{"formula": "cuprous cyanide", "sg": "R3m, #160", "xc": "HSE06+D3", "remark": "doubtful: it relaxed to a cell whose proportions differ from the given one's by over 8%", "electron band mass [m_e]": 0.64}
{"formula": "AuLaO2", "sg": "Pnnm, #58", "case": "biaxial ε∥ = +0.5%, (010) plane", "xc": "HSE", "electron band mass [m_e]": 0.38}